Simulation summary

[rev-vdW-DF2] interstitial N in the subsurface of Si/Ti-terminated TiSi(210), axes b < c < a, the most weakly bound atom of an adsorbed layer of 5.1 N atoms/nm² (5 per cell), with the others left on the surface, most stable site up to 2.15 Å deep: perpendicular height of nitrogen measured from the outermost atoms of the clean surface = -1.92 Å, nearest-neighbor N–Si distance = 1.95 Å, nearest-neighbor N–Ti distance = 1.98 Å, r(N···N) to the closest other N in the layer = 2.74 Å, Bader charge of the nitrogen atom = -1.72 e
[rev-vdW-DF2] subsurface interstitial N under the Si/Ti-terminated C54-TiSi2(131) surface, axes a < b < c, the most weakly bound atom of an adsorbed layer of 9.5 N atoms/nm² (7 per cell), with the others left on the surface, most stable site up to 2.15 Å deep (remark: the layer reconstructs the surface, and other reconstructions may be lower): perpendicular height of nitrogen measured from the outermost atoms of the clean surface = -0.34 Å, nearest-neighbor N–Si distance = 1.76 Å, nearest-neighbor N–Ti distance = 2.07 Å, r(N···N) to the closest other N in the layer = 2.69 Å, Bader charge of the nitrogen atom = -2.02 e
[rev-vdW-DF2] transition state for diffusion of N into the Al-terminated γ-TiAl(110) surface, indices of the four-atom cell, the most weakly bound atom of an adsorbed layer of 4.4 N atoms/nm² (3 per cell), with the others left on the surface, between its most stable site on the surface and that up to 2.15 Å deep: perpendicular height of nitrogen measured from the outermost atoms of the clean surface = -1.43 Å, nearest-neighbor N–Al distance = 1.87 Å, nearest-neighbor N–Ti distance = 1.91 Å, r(N···N) to the closest other N in the layer = 3.07 Å, Bader charge of the nitrogen atom = -2.01 e